reaction Co(EtCp)2* → Co(cyclo[C(CHCH3)CHCHCHCH])(EtCp)* + H* on Co(0001) | rev-vdW-DF2 (remark: this method missed its lab check) | E$_{TS}$ − E$_{IS}$, with the adsorbed reactant as initial state 0.67 eV | E$_{TS}$ relative to the gas-phase reactant -1.16 eV
hydroxylated m-HfO$_{2}$($\bar{1}$11) with terminal and bridging OH coverages of 2.3 and 2.3 nm⁻², C atom (in C3H7Cl2Si; bonded to 2 H and 2 C) of the adsorbed product of the step O-H* + Si(nPr)Cl3 → O-Si(nPr)Cl2* + HCl, surface coverage 0.76 nm⁻² | HSE06 ΔSCF on r2SCAN+rVV10 geometries (remark: not checked against measurements; the product may have lower forms) | core-level C 1s binding-energy shift (relative to C bonded to 2 H and 2 C in gaseous Si(nPr)Cl3) -1.70 eV
polar o-Hf$_{0.5}$Zr$_{0.5}$O$_{2}$ co-doped on the cation sublattice with La (3.12%) and Ta (3.12%), stress-free, single Hf$_{15}$Zr$_{15}$LaTaO$_{64}$ special quasirandom structure, collective polarization reversal through the nonpolar tetragonal intermediate | DFT-LDA (remark: the same calculation in r2SCAN+rVV10 missed its lab check; real films switch at far lower fields) | homogeneous-switching coercive field from the path's steepest slope, forward 13.1 MV/cm | E$_{c}$ (intrinsic, max. path slope, backward) 13.3 MV/cm
gaseous Co(CO)2(NO), name: dicarbonyl(nitrosyl)cobalt | CCSD(T)//ωB97X-D3(BJ) (remark: not a one-electron transition, so may not be a spectrum's first strong band) | ionisation energy (vertical) 7.91 eV
Al (Fm$\bar{3}$m), vacancy-mediated jump of one Ag solute atom into an adjacent vacant Al site, 2.83 Å hop along (0, 0.5, 0.5) in fractional coordinates | PBEsol + a wind-force scattering model (remark: the same calculation in r2SCAN missed its lab check) | electron-wind coefficient K = Z*$_{wind}$ ρ for current along the jump (negative for a push along the electron flow) -91 uOhm cm
Al(Me-amd)(CH$_{3}$)(ads) → Al(CH$_{3}$)(ads) + Me-amd(ads) on NiAl(110) (Al/Ni-terminated), Me-amd: N,N'-dimethylacetamidinate | harmonic transition-state theory on r2SCAN+rVV10//rev-vdW-DF2 (remark: the same calculation in rev-vdW-DF2 missed its lab check on barriers; DFT didn't follow the whole path) | 200 °C forward rate constant, log10(k/s⁻¹) 6.3 | 300 °C forward rate constant, log10(k/s⁻¹) 7.2 | 400 °C forward rate constant, log10(k/s⁻¹) 7.8 | log10 of the reverse rate constant in s⁻¹ at 300 °C, per site at unit coverages 10.2
gas-phase dissociative electron attachment e⁻ + AlH(OMe)2 → AlH(OMe) + OCH3⁻ | CCSD(T)//ωB97X-D3(BJ) (remark: not checked against measurements) | E$_{th}$ (thermochemical, 0 K) 3.46 eV
free pair of neutral strontium and rhodium atoms, unrestricted formalism, lowest electronic state obtained | scalar-relativistic r2SCAN | difference between the numbers of majority- and minority-spin electrons at 0.8 Å 1 | difference between the numbers of majority- and minority-spin electrons at 0.9 Å 1 | difference between the numbers of majority- and minority-spin electrons at 1 Å 1 | difference between the numbers of majority- and minority-spin electrons at 1.1 Å 1 | difference between the numbers of majority- and minority-spin electrons at 1.2 Å 1 | difference between the numbers of majority- and minority-spin electrons at 1.3 Å 1
GaP (F-43m), S on P's site at the intrinsic stacking fault on (111), charge +1 | r2SCAN (VASP) | net atomic charge of S from Bader analysis, site nearest the fault plane -0.9 e | distance from S on the site closest to the fault plane to its nearest Ga neighbor 2.458 Å | S off-site displacement (site nearest the fault plane) 0.00 Å | QTAIM charge of S at a site remote from the fault -0.9 e | d$_{min}$(S–Ga) far from the fault 2.457 Å | distance of the S atom from its ideal site in the bulk-like region far from the fault 0.00 Å
Si:As (Fd-3m, [As] = 9.2×10²⁰ cm⁻³, 1.85% of Si sites), ordered neutral dopants, r2SCAN lattice parameters of the pristine host, site symmetry -43m | r2SCAN meta-GGA (remark: not checked against measurements) | average distance from As to its nearest neighbors 2.430 Å | As displacement from the substitutional site 0.00 Å | mean undoped-host bond length at the substitution site 2.357 Å
otherwise H-saturated Ge(110) surface, band of the rock of SiH2 bonded to Ge and Si (mixed with the rock of SiH3 bonded to Si; one mode per cell) at the reacting site after the step Si2H6(g) → Si2H5* + H* (at two bonded surface atoms (bare Ge and bare Ge)), in-plane cell area of 1.4 nm² | DFT (PBEsol) (remark: not checked against measurements; the product may have lower forms; less sure, as it couples to atoms that were held) | infrared intensity per cell for polarization perpendicular to the surface 0.5 km/mol
gas-phase reaction HfCpCl3 + Si(OCH3)(OSiH3)3 → Hf(CH3O)Cl3 + Si(OSiH3)3(cyclo[CHCHCHCHCH]), second reactant: a molecular model of a methoxy group; surface modeled: silica | transition-state theory with Eckart tunneling on PBE0-D3(BJ)//ωB97X-D3(BJ) (remark: not checked against measurements; another of the model's groups binds in the highest saddle, which may lie too low) | log10 k at 100 °C (high-pressure limit, k in cm³ molecule⁻¹ s⁻¹) -41.0 | log10 k at 200 °C (high-pressure limit, k in cm³ molecule⁻¹ s⁻¹) -36.3 | log10 k at 300 °C (high-pressure limit, k in cm³ molecule⁻¹ s⁻¹) -33.1 | log10 k at 400 °C (high-pressure limit, k in cm³ molecule⁻¹ s⁻¹) -30.8
a-InGaZnO (In:Ga:Zn = 5:1:6), In atom (neighbours O at 2.14, 2.16, 2.16, 2.17 and 2.27 Å; nearest metal Zn at 3.00 Å; 3.46 Å from the defect) at interstitial H (charge 0; as H on metal; nearest metals Zn at 1.8 Å, Zn at 1.8 Å, In at 2.1 Å, Zn at 2.9 Å and In at 3.5 Å) | LAK on r2SCAN geometries (remark: a learned potential made the glass; the structure isn't a minimum in HSE06; the isotropic part lacks core polarization; this form is never the stable one in HSE06) | ¹¹⁵In isotropic hyperfine coupling constant -48.3 MHz | weakest principal hyperfine coupling to the indium-115 nucleus -47.9 MHz | ¹¹⁵In hyperfine coupling tensor principal component (intermediate in magnitude) -48.1 MHz | principal ¹¹⁵In hyperfine coupling constant of greatest magnitude -48.8 MHz
α-cristobalite SiO2(101) with 4.9 single silanols per nm², reaction O-SiMe3* + Sn(NMe2)4 → O-Sn(NMe2)3* + SiMe3(NMe2) (inhibitor's displacement; following O-H* + SiMe3(NMe2) → O-SiMe3* + HNMe2; the grafted Si is bonded to one O of the surface), 1.63 nm² cell | ωB97M-V//r2SCAN+rVV10 (remark: not checked against measurements) | ΔE$_{ads}$ before reaction (negative if bound) -1.26 eV | E(separated products) − E(separated reactants) -0.31 eV | reaction energy at the most stable site found, from separated reactants to separated products -0.40 eV | reaction energy ΔE, separated reactants → adsorbed products (before desorption) -0.17 eV
entrance complex for the ZnCl + CH$_{3}$Cl abstraction channel of the gas-phase ZnCl$_{2}$ + CH$_{3}$ reaction, spin multiplicity 2 | r2SCAN-D4//ωB97X-D3(BJ) (remark: not checked against measurements) | enthalpy minus the summed enthalpies of the isolated reactants, all at 298 K -33.9 kJ/mol
monoclinic Ga$_{2}$O$_{3}$, Zn$_\text{Ga}$ defect, charge +1, spin 1, on the Ga site with 4 O at a mean 1.84 Å, about Cs symmetry, nucleus: Ga with 4 O at 1.81 to 1.91 Å, 1.91 Å from the atom with the most spin, mean of 2 alike | HSE06 hybrid DFT (remark: the isotropic part lacks core polarization) | gallium-69 contact hyperfine constant -31.9 MHz | axial hyperfine coupling constant b of ⁶⁹Ga (with A∥ = a + 2b) 0.42 MHz
bare Si(100) slab with p(2×2) dimer buckling, surface Si atom (bonded to 3 Si, and to In of the adsorbate; 0.4 Å below the adsorbate-free surface's top heavy atom; one of 2 alike) beside reacted InCl3 (split into In (on Si) and 3 × Cl (on Si)), surface coverage 0.85 nm⁻² | HSE06 ΔSCF on r2SCAN+rVV10 geometries (remark: its lab check passed, but had no case like this; other products may be lower) | Si 2p3/2 core-electron binding energy (CEBE) from the adsorbate-free substrate's vacuum level on a scale anchored to one measured line 104.43 eV | Si 2p3/2 relative binding energy (substrate line set to zero) 0.13 eV
gas-phase dissociative electron attachment e⁻ + ZrF2(NMe2) → ZrF2 + NMe2⁻ | B2GP-PLYP-D3(BJ)//ωB97X-D3(BJ) (remark: not checked against measurements; a ground state's spin is unsure) | E$_{th}$ (thermochemical, 0 K) 3.79 eV
the gas-phase reaction As(nPr)3 → AsH(nPr)2 + propene | transition-state theory on r2SCAN-D4//PBE0-D3(BJ) (remark: not checked against measurements) | log10 k∞ (s⁻¹) at 200 °C -13.1 | log10 k∞ (s⁻¹) at 300 °C -8.3 | log10 k∞ (s⁻¹) at 400 °C -4.9
RuF5⁺ + F dissociation pathway of isolated RuF6⁺ | ωB97M-V//ωB97X-D3(BJ) (remark: not checked against measurements; a ground state's spin is unsure; the ion may have a lower form) | D(0 K) 0.15 eV
β-Si3N4(0001) with 6.0 OH and 6.0 NH per nm², reaction O-H* + HfCp2Me2 → O-Hf(C5H5)Me2* + CpH (HfCp2Me2 = bis(cyclopentadienyl)dimethylhafnium), 1.50 nm² cell, gas at 10 Pa | transition-state theory on r2SCAN+rVV10 (remark: this method missed its lab check on sticking probabilities; the slab has a lower form; with estimated vibrations) | log10 of the pre-exponential factor for the reaction from the adsorbed state in s⁻¹ at 250 °C 12.0 | log10 of the forward rate constant from the adsorbed state (s⁻¹) at 250 °C -3.5
Cl_O in the Mo(110)/a-SiO$_{2}$/Mo(110) stack with 1.8 excess O per nm², mixed Mo/Si site (2 Mo, 1 Si), 2.0 Å from the electrode's outermost plane at interface 1, 8.9×10¹³ cm⁻² | HSE06 hybrid DFT (remark: one site in one model; the defect moves or rebonds away from this site; includes another atom's leaving its site; includes a wider rearrangement of the stack; only its sign was checked against measurements) | change in n-type Schottky barrier height, ΔSBH_n (positive with rising EWF) 0.15 eV
1T-ZrS$_{2}$ monolayer, free-standing, with one top-side S point vacancy and one Mn atom | rev-vdW-DF2 on r2SCAN+rVV10 geometries (remark: the same calculation in r2SCAN+rVV10 missed its lab check) | E$_{TS}$ − E$_{free}$ atom for penetration through the sheet -1.09 eV | relative energy of the pass-through transition state (zero: adatom on pristine sheet) 1.86 eV
a-InGaZnO (In:Ga:Zn = 1:1:4), Zn atom (bonded to 4 O; 2.27 Å from the defect) at an O vacancy holding two H (charge +2; as one H on metal and a hydroxyl; the missing O was bonded to 1 Ga and 2 Zn; nearest metals Ga at 1.8 Å, Zn at 1.9 Å, Zn at 2.9 Å, Ga at 3.3 Å and Zn at 3.4 Å) | HSE06 on r2SCAN geometries (remark: such values missed their lab check; a learned potential made the glass; the sign means little, as η is near 1) | C_Q(⁶⁷Zn) -25.3 MHz
h-BN, Mg$_\text{i}$ defect | HSE06 hybrid DFT | nearest-neighbour Mg–N distance, charge state +2 2.24 Å | nearest-neighbour Mg–B distance, charge state +1 2.22 Å | nearest-neighbour Mg–B distance, charge state 0 2.13 Å
m-phase HfO$_{2}$(010) film between TiN(001) contacts with 3.7 added oxygen atoms per square nanometer, Si on Ti's site (0.4 Å outside the electrode's outer plane; nearest its centre are Si at 0.0 Å, O at 1.7 Å and N at 1.8 Å) in a stack | PBEsol on r2SCAN geometries (remark: atoms' shifts narrowly missed their lab check; one small model of the interface) | initial-state Ti 2p BE with the defect minus that without it, for one atom 2.9 Å from the defect center -0.12 eV | initial-state Ti 2p BE with the defect minus that without it, for one atom 3.1 Å from the defect center 0.05 eV | defect-induced ΔE$_{B}$(Ti 2p) (initial state, one atom 3.2 Å from the defect center, lower of 2 distinct values there) -0.04 eV | initial-state Ti 2p BE shift due to the defect for the atom with the higher of 2 distinct values 3.2 Å from its center 0.08 eV | initial-state Ti 2p BE with the defect minus that without it, for one atom 3.3 Å from the defect center 0.10 eV | initial-state O 1s BE with the defect minus that without it, for one atom 3.3 Å from the defect center 0.01 eV
AlEt3 adsorbed on a free monolayer of MoS2, with one top S in 16 missing, adsorbed without dissociation, 0.72/nm² | r2SCAN+rVV10 (remark: not checked against measurements; counts from the monomer, though the vapour can be largely dimers) | adsorption energy, defined as E(adsorbate/surface) − E(surface) − E(free adsorbate) -0.82 eV
wurtzite GaN (P6$_{3}$mc), Mg$_\text{Ga}$ defect | r2SCAN meta-GGA | N$_{unpaired}$ (q = 0) 1 | N$_{unpaired}$ (q = -1) 0.0
CO$_{2}$ adsorbate on the clean (110) surface of molybdenum, adsorbed without dissociation, 0.89/nm² | r2SCAN+rVV10 (remark: at best metastable, as a reacted form is lower in r2SCAN+rVV10) | shortest O(adsorbate)-Mo(surface) bond length 2.15 Å | shortest C(adsorbate)-Mo(surface) bond length 2.10 Å | largest C-O bond length change upon adsorption 0.192 Å
NH on Ru(0001) | RPBE//rev-vdW-DF2 (remark: the same calculation in rev-vdW-DF2 missed its lab check) | formation energy with NH$_{3}$(g) and H$_{2}$(g) as reference states -0.26 eV
CuAl$_{2}$ (I4/mcm), Ru$_\text{Al}$ defect | r2SCAN meta-GGA | Ω$_{rel}$ (supercell size: 192 sites) -5.5 Å^3 | distance from the point-defect atom to the closest aluminum atom 2.45 Å | off-center displacement of the Ru defect atom 0.31 Å | Bader charge of the Ru defect atom -1.57 e
aqueous cleavage of the Si-O bond of Si(OH)3-OPO(OH)2 (a cluster model of phosphosilicate glass) by HF with H3O⁺, 3 additional explicit water molecules, 1 M preassociated etchant, associative pathway | ωB97M-V/C-PCM//B3LYP-D4 (remark: this method missed its lab check) | Gibbs free energy of the reactant complex relative to the separated reactants at 25 °C 10.0 kJ/mol | first transition-state Gibbs energy referenced to infinitely separated reactants (silicon–fluorine bond formation and 2 hydrogen transfers, 25 °C) 40.1 kJ/mol | free energy of intermediate 1 (adduct) at 25 °C with respect to the separated reactants -22.7 kJ/mol | relative Gibbs energy of TS2 (hydrogen transfer, 25 °C, separated reactants as zero) -1.4 kJ/mol | relative Gibbs energy of the adduct INT2 (25 °C, separated reactants as zero) -9.2 kJ/mol | free energy of the third transition state (Si-O bond breaking) with respect to the isolated reactants at 25 °C -4.2 kJ/mol